At the sX-LDA level, Na4Ga4As3P (P1) shows a theoretical lowest direct bandgap of 0.762 eV.

At the MACE-MPA-0+D3(BJ) (machine-learned potential) level, Li2Ga2SiS6 (Cc) shows a frequency of the lowest Γ-point optical mode (negative values denote imaginary frequencies) of 55.12 cm^-1.

According to PET-OMAD-S (machine-learned potential), RbBe4As3 (P4/mmm) has an elastic constant C44 of 30.28 GPa, a Poisson's ratio (Voigt–Reuss–Hill average) of 0.218, a polycrystalline longitudinal sound velocity of 4.800 km/s, an isotropic aggregate VS of 2.884 km/s and a Debye temperature (elastic) of 365.9 K.

According to DFT (PBEsol), Sc2MnRh3 (Cmmm) has an average volume per atom of 15.2 Å^3/atom.

At the MGGAC level, V5MnFe4 (P4/mmm) (+3% biaxial strain in the (001) plane, other dimensions held) (remark: doubtful) shows a net magnetization of 0.32 μB/atom.

According to DFT (PBEsol), Ca2Pt2Al (Immm) (uniaxial strain ε = -0.75% along [001]) has a theoretical bandgap energy of 0.00 eV.

At the HSE03 level, YTiPt6 (P4/mmm) shows a theoretical bandgap energy of 0.00 eV.

At the SevenNet-0+D3(BJ) (machine-learned potential) level, SiAs2O7 (P6_3/m) shows an average volume per atom of 13.1 Å^3/atom.